Compound & Space group & Functional & Shear modulus (Hill average) [GPa] & Young's modulus (Hill average) [GPa] & Elastic constant C11 [GPa] & Elastic constant C12 [GPa] & Elastic constant C44 [GPa] & Poisson's ratio (Hill average) \\
\hline
L12 SnPd$_{3}$ & Pm$\bar{3}$m, cubic & DFT-PBEsol & 67.36 & 179.6 & 246.2 & 145.7 & 81.94 & 0.333 \\